First-principles data

Task: estimate the PBE result for ScInN2 (R-3m).
Answer: E_f -1.0 eV per atom

In the lab, NiSb (γ, P63/mmc) shows a formation enthalpy of -66.2 kJ/mol.
Task: estimate the PBEsol result for NiSb (F-43m, #216).
Answer: E_f 0.4 eV per atom